HfZr4N5 (I4/m) | r2SCAN meta-GGA | rigidity modulus: 157 GPa | Young's modulus E: 393 GPa | Poisson's ratio: 0.25 | calculated density: 8.51 g cm⁻³ | inverse volume compressibility: 267 GPa | A_U: 0.39
Zr5Nb (P-62m) | r2SCAN meta-GGA | formation energy from the elements: 0.11 eV atom⁻¹
Co4TeO8 (P-1) | r2SCAN+U | computed minimum direct energy gap: 1.06 eV | computed band-gap energy (incl. SOC): 0.80 eV
YNiP2 (I-4m2) | r2SCAN meta-GGA | volume-normalised absorption cross-section of a small spherical particle in water over 400–700 nm: 15 μm²/μm³ | volume-normalised absorption cross-section of a small spherical particle in water over 700–1350 nm: 8.8 μm²/μm³
SrMgCu2 (R-3m) | r2SCAN meta-GGA | elastic constant C11: 83.5 GPa | elastic constant C12: 49.0 GPa | elastic constant C13: 18.7 GPa | elastic constant C33: 61.2 GPa | elastic constant C44: 14.1 GPa | elastic constant C14: -1.0 GPa
Ca2LaMoO6 (P21/c) | r2SCAN+U | K/G: 2.37 | longitudinal sound velocity: 6.50 km s⁻¹ | transverse sound velocity: 3.38 km s⁻¹ | average speed of sound: 3.78 km s⁻¹ | T_Debye: 470 K | amorphous limit of the lattice thermal conductivity: 1.3 W/m·K
C6H6LaNO8S (P-1) | r2SCAN+rVV10 | elastic constant C44: 21.0 GPa | elastic constant C55: 12.9 GPa | elastic constant C66: 7.6 GPa | elastic constant C14: -3.5 GPa | elastic constant C15: 1.4 GPa | elastic constant C16: -1.8 GPa
Cs2Mg5Sn3 (I4/mmm) | r2SCAN meta-GGA | intraband plasma frequency: 1.51 eV | √⟨v_F²⟩: 2.97 ×10⁵ m/s | ρλ: 70.3 ×10⁻¹⁶ Ω m² | smallest intraband plasma frequency: 0.58 eV | ħω_p (max): 1.81 eV | product of bulk resistivity and mean free path (ρ_0λ) along the optimal axis: 49.7 ×10⁻¹⁶ Ω m²
Sc4AuIn3 (P4/mmm) | r2SCAN meta-GGA (remark: metallic, and in good metals electrons carry most of the heat) | Wiedemann–Franz estimate of the electron thermal conductivity in PBEsol at 300 K: 18 W/m·K | K/G: 2.45 | longitudinal sound velocity: 4.15 km s⁻¹ | transverse sound velocity: 2.13 km s⁻¹ | average speed of sound: 2.39 km s⁻¹ | T_Debye: 255 K | amorphous limit of the lattice thermal conductivity: 0.60 W/m·K
TlIO4 (I41/a) | HSE06 hybrid DFT | computed VBM–CBM gap: 3.18 eV
KCe2N3 (P63/mmc) | r2SCAN meta-GGA | electron density-of-states effective mass: 28 mₑ | effective conduction band density of states (300 K): 3.7e+21 per cm³ | energy of the next conduction band above the lowest one: 0.00 eV | hole mass: 1.3 mₑ | hole DOS effective mass: 5.2 mₑ | VB effective density of states at 300 K: 3e+20 per cm³
CmTeF (P4/nmm) | r2SCAN meta-GGA | electron eff. mass (ab plane): 0.41 mₑ | conduction-band effective mass along c: 1.5 mₑ
PoSeS (P21/m) | r2SCAN+rVV10 | effective mass of holes at an angle of 4° to [10−1]: 0.54 mₑ | effective mass of holes at an angle of 4° to [101]: 0.66 mₑ | m_h* along b: 0.72 mₑ
BaSr2MgO (P4/mmm) | r2SCAN+rVV10 | ε_2^inter(3 eV): 6.6 | ε_2^inter(5 eV): 2.4
Gd2Pd3PtSn2 (P3m1) | r2SCAN meta-GGA | shortest Pd–Sn distance: 2.74 Å | shortest Pt–Sn distance: 2.74 Å | shortest Gd–Pd distance: 3.01 Å | shortest Gd–Pt distance: 3.02 Å
LaNi2SnSb (P4/nmm) | r2SCAN meta-GGA | perceptual lightness L*: 74 | color coordinate a*: 0.00 | CIELAB b*: 9 | chroma in the CIE L*a*b* colour space: 9
CaNb2O6 (P-31m) | r2SCAN shifted to the HSE06 gap | photon energy at which the direct absorption coefficient reaches 1 μm⁻¹: 5.19 eV | computed E_onset − E_g: 0.02 eV | photon energy at which the direct absorption coefficient reaches 10 μm⁻¹: 5.36 eV | direct-transition absorption coefficient α(589 nm): 0.00 per μm | ideal solar cell efficiency η (thickness L = 0.5 μm, direct absorption): 0.0 %
AgPd2F6 (C2/m) | HSE06 hybrid DFT | maximum absolute site-projected moment within Ag spheres: 0.58 Bohr magnetons
half-Heusler LiInSn | HSE06 hybrid DFT | computed VBM–CBM gap: 0.00 eV
Ga4GeSb2Se (I-42m) | r2SCAN+rVV10 | electron eff. mass (ab plane): 0.087 mₑ | conduction-band effective mass along c: 0.087 mₑ
FrCuCmS3 (Cmcm) | r2SCAN+rVV10 | M_tot: 6 μB per formula unit | saturation magnetisation μ_0M_s: 0.43 T | spin polarization of the density of states at the Fermi level: 100 %
La3Au2Zn (P4/mmm) | r2SCAN meta-GGA | optical dielectric constant (real part, 633 nm): -6.3 | ε_2 at 633 nm: 18
SrCa2YbSb2O (I4mm) | r2SCAN+rVV10 | formation energy from the elements: -1.87 eV atom⁻¹
LaCuZn (C2/m) | r2SCAN meta-GGA | intraband plasma frequency: 3.51 eV | √⟨v_F²⟩: 4.32 ×10⁵ m/s | ρλ: 18.8 ×10⁻¹⁶ Ω m² | smallest intraband plasma frequency: 3.07 eV | ħω_p (max): 4.10 eV | product of bulk resistivity and mean free path (ρ_0λ) along the optimal axis: 14.9 ×10⁻¹⁶ Ω m²
La2MgRh2 (Immm) | r2SCAN meta-GGA | ε_2^inter(3 eV): 19 | ε_2^inter(5 eV): 7.5
LaGeS3 (P21/c) | r2SCAN meta-GGA | compression modulus: 48 GPa
MnRhPtIn (I-4m2) | r2SCAN meta-GGA | modulus of the Mn atomic spin moment with SO coupling: 4.08 Bohr magnetons
C8H9N5O2S (P-1) | r2SCAN+SOC | SOC-induced valence-band spin splitting: 0.00 meV | VB spin-splitting coefficient α: 0.00 eV Å | CB spin splitting: 0.00 meV | k-linear conduction-band spin-splitting coefficient: 0.00 eV Å
Ca2AuIn8 (P4/mmm) | r2SCAN meta-GGA | Ca 3d partial density of states at the Fermi level per eV per Ca atom: 0.38 | Au 5d partial density of states at the Fermi level per eV per Au atom: 0.099 | In 5s partial density of states at the Fermi level per eV per In atom: 0.10 | In 5p partial density of states at the Fermi level per eV per In atom: 0.33
NpOs2Si2 (I4/mmm) | r2SCAN meta-GGA | reflectance at 450 nm: 41 % | reflectance at 550 nm: 43 % | reflectance at 633 nm: 44 % | reflectance at 650 nm: 44 %
BaCaAu4In2 (R-3m) | r2SCAN meta-GGA | rigidity modulus: 19.6 GPa | Young's modulus E: 52.1 GPa | Poisson's ratio: 0.33 | calculated density: 9.92 g cm⁻³ | inverse volume compressibility: 42.8 GPa | A_U: 1.2
CaPtZnGa2 (Imm2) | r2SCAN meta-GGA | elastic constant C11: 110 GPa | elastic constant C12: 49.1 GPa | elastic constant C13: 71.7 GPa | elastic constant C22: 109 GPa | elastic constant C23: 83.1 GPa | elastic constant C33: 127 GPa